Simulation summary

We ran rev-vdW-DF2 on an ordered monolayer of the phosphonic acid C8H19O3P (R-PO(OH)2 → RPO3H* + ½ H2, R = octyl) on clean Cu(100) single-crystal surface (molecular coverage 4.51 nm⁻², 2 per periodic cell) (remark: this kind of calculation missed its lab check; such changes were mostly too negative) and found that its work-function modification Δϕ due to the coating is -0.85 eV.